Simulation summary

With r²SCAN with HSE06 band edges, we obtain for Cu_{Mg} in MgP2O6 [C2/c] (site 4c at 0.25 0.25 0, in the growth that favours it most) a formation energy E_f of the defect with charge +1 for a Fermi level at the top of the valence band of -1.33 eV and a formation energy E_f of the defect with charge 0 for a Fermi level at the top of the valence band of 0.14 eV.